First-principles data

AgCuHgSnTe4 (No. 82) was studied in GGA-PBEsol (remark: without LO-TO splitting), where its highest zone-center phonon frequency equals 180 cm⁻¹.